Simulation summary

Formula	Space group	Functional	Result	experimental value
Hf2N2S	Immm, orthorhombic	r2SCAN+rVV10	crystal density 8.43 g cm⁻³; signed distance to the hull of all other phases (positive above) 68 meV per atom; atomisation energy per atom 7.19 eV per atom	-
CsCuMgS2	I-4m2	r2SCAN	crystal density 3.99 g cm⁻³; signed distance to the hull of all other phases (positive above) 8 meV per atom; atomisation energy per atom 3.65 eV per atom	-
C4H7AsO2S2	P212121, orthorhombic	r2SCAN+rVV10	crystal density 2.12 g cm⁻³; signed distance to the hull of all other phases (positive above) 168 meV per atom; atomisation energy per atom 4.20 eV per atom	-
K2TiTeS2	Cmcm	r2SCAN+rVV10	crystal density 3.12 g cm⁻³; signed distance to the hull of all other phases (positive above) -22 meV per atom; atomisation energy per atom 4.04 eV per atom	-
HgZn2S3	Cc, monoclinic	r2SCAN	crystal density 5.51 g cm⁻³; signed distance to the hull of all other phases (positive above) 19 meV per atom; atomisation energy per atom 2.76 eV per atom	-
Sb2AsS2	C2/m, monoclinic	optB86b-vdW	crystal density 5.24 g cm⁻³; signed distance to the hull of all other phases (positive above) 0 meV per atom; density of states at the Fermi level 0.01 per eV per atom	density 5.21 g/cm³ (pääkkönenite, calculated from X-ray cell)
Hf4CuSi4	C2/m, monoclinic	r2SCAN	crystal density 10.09 g cm⁻³; signed distance to the hull of all other phases (positive above) 10 meV per atom; atomisation energy per atom 6.12 eV per atom; density of states at the Fermi level 0.29 per eV per atom	-
Ho3AlS6	Cmc21, orthorhombic	r2SCAN+rVV10	crystal density 5.35 g cm⁻³; signed distance to the hull of all other phases (positive above) -7 meV per atom	-